Computed values

Q: What does DFT-r2SCAN give for Th2Rb7Se9 (P2/m, No. 10)?
A: The bulk modulus K is 22 GPa.